Calculations on the neutral H$_{\mathrm{i}}$ defect in rhombohedral Al$_6$GaAs$_6$Sb (space group R3m, rhombohedral) (42 atoms per supercell, pure elements as reference) with PBEsol (remark: doubtful) yield a formation energy of 1.66 eV.
Calculations on the neutral v$_{\mathrm{Cu}}$ defect (next to 5 Ag and 7 Cu) in triclinic Cu$_4$Ag$_3$ (space group P1, triclinic) (35-atom supercell, Cu-rich conditions) with HSE06 (remark: doubtful: it includes the strain energy of another functional's geometry) yield a formation energy of 0.81 eV.
Calculations on the neutral v$_{\mathrm{Ca}}$ defect (20-fold site) in rhombohedral Al$_7$Ag$_2$Ca$_3$ (space group R-3m, rhombohedral) (48 atoms per supercell, pure elements as reference) with PBEsol yield a formation energy of 3.02 eV.
Calculations on the neutral v$_{\mathrm{Se}}$ defect (site 2 of 7) in monoclinic W$_3$NbSSe$_7$ (space group Pm, monoclinic) (24 atoms per supercell, pure elements as reference) with optB88-vdW (remark: doubtful: it includes the strain energy of another functional's geometry) yield a formation energy of 3.06 eV.
Calculations on a neutral Tl interstitial in ThTl2F6 (space group P-62m) (27-atom cell, from the pure elements) with PBEsol (remark: doubtful: the cell, or its vacuum, may be too small for this result) yield a formation energy of 1.84 eV.
With r2SCAN, we obtain for a neutral In-on-Ga antisite in Cu2In3Ga (space group P-4m2) (24-atom cell, from the pure elements) a formation energy of -0.08 eV.
Calculations on a neutral Si vacancy in PuSi2 (space group P6/mmm) (36-atom cell, Pu-rich) with r2SCAN (remark: not the ground state; doubtful: it includes the strain energy of another functional's geometry) yield a formation energy of -1.61 eV.
With MACE-MPA-0+D3(BJ) (machine-learned potential), we obtain for the neutral v$_{\mathrm{Sn}}$ defect (site 1 of 3) in monoclinic Sn$_3$HfS$_8$ (space group Pm, monoclinic) (24 atoms per supercell, pure elements as reference) a formation energy of 4.24 eV.
Calculations on a neutral Pt-on-Sb antisite in Hf2FePtSb2 (space group I-42d) (24-atom cell, from the pure elements) with r2SCAN yield a formation energy of 1.44 eV.
With r2SCAN+SOC, we obtain for a neutral Ir vacancy (7-fold site) in La3Ir7Cu2 (space group C2/m) (36-atom cell, from the pure elements) (remark: doubtful: it includes the strain energy of another functional's geometry) a formation energy of 1.73 eV.
With r2SCAN, we obtain for a neutral Li vacancy in Li2FeBr4 (space group Cmmm) (28-atom cell, from the pure elements) a formation energy of 2.58 eV.
With HSE06, we obtain for the neutral v$_{\mathrm{Mn}}$ defect in orthorhombic Mn$_2$CrC (space group Cmcm, orthorhombic) (24 atoms per supercell, pure elements as reference) (remark: doubtful: it includes the strain energy of another functional's geometry) a formation energy of 0.09 eV.